First-principles data

Q: What does HSE06 give for V_N near the interfaces of Si₃N₄ on polar-terminated GaN (5.3 Å inside the a-Si₃N₄ layer, measured from interface 2 with the N-face (000-1) of GaN, site bonded to 3 Si atoms, with the Fermi level at the GaN VBM and the N₂ molecule as the chemical-potential reference) (remark: one site in one model; includes a wider rearrangement of the stack; the defect moves or rebonds away from this site; not checked against measurements)?
A: The ΔE_f, charge state +1 is 0.80 eV.

Task: estimate the HSE06 result for N_{O} in polar orthorhombic HfO₂ (Pca2₁) (ground-state configuration in each charge state) (remark: the supercell may bias an open shell's anisotropy; its two charges lie on unlike sites or axes; not checked against measurements).
Answer: CTL (0/-1) referenced to the valence band edge, cell volume changed hydrostatically by -1.5% 1.953 eV, CTL (0/-1) referenced to the valence band edge, cell volume changed hydrostatically by +1.5% 1.919 eV, thermodynamic transition level ε(0/-1) relative to the valence band maximum under -2% biaxial strain in the (001) plane 1.941 eV, thermodynamic transition level ε(0/-1) relative to the valence band maximum under +2% biaxial strain in the (001) plane 1.925 eV, Fermi level above E_V at which the stable charge state changes between 0 and -1, at -1% strain under uniaxial stress along [100] 1.917 eV and Fermi level above E_V at which the stable charge state changes between 0 and -1, at +1% strain under uniaxial stress along [100] 1.951 eV

Q: What does PBE0-D3(BJ) on r2SCAN+rVV10 geometries give for the reaction P=O + H2O → P(OH)-OH of one molecule with one P=O bond in BPSG (Si₂₈B₆P₄O₇₅ model, Si:B:P = 14:3:2) (one reaction site chosen for a low transition state: 1.45 Å double bond, attacked P 4-fold coordinated by O, doubly bonded O coordinated to 1 P) (remark: the glass is a bond-switching model)?
A: The calculated Γ-point band gap of the cell before the molecule is introduced is 7.73 eV, the calculated band gap E_g of the simulation cell (Γ point, pre-reactive complex) is 7.60 eV and the calculated Γ-point band gap of the product supercell is 7.76 eV.

Q: What does transition-state theory on r2SCAN+rVV10 give for the reaction [C6H4N3]* + MoO2Cl2 → Cl* + [C6H4N3]MoO2Cl at a full inhibitor layer of benzotriazole (bound by benzotriazole + OH* → C6H4N3* + H2O; 2.1 per nm²) on OH-terminated amorphous SiO₂ (4.1 OH nm⁻²) (10 Pa gas pressure, 1.45 nm² cell) (remark: not checked against measurements; an unconfirmed saddle; one patch of a glass that a learned potential made; the slab has a lower form; with estimated vibrations)?
A: The log10 of the pre-exponential factor for the reaction from the adsorbed state in s⁻¹ at 400 °C is 13.2 and the decadic logarithm of the rate coefficient in s⁻¹ for reaction out of the adsorbed state at 400 °C is 2.2.